[DFT-r2SCAN] Y2Ni3AlGe4 in P-4m2: plasma frequency = 4.38 eV, rms Fermi velocity = 5.86 ×10⁵ m/s, resistivity times mean free path = 16.0 ×10⁻¹⁶ Ω m², lowest plasma frequency = 2.85 eV, highest plasma frequency = 4.98 eV, resistivity times mean free path along best axis = 12.8 ×10⁻¹⁶ Ω m²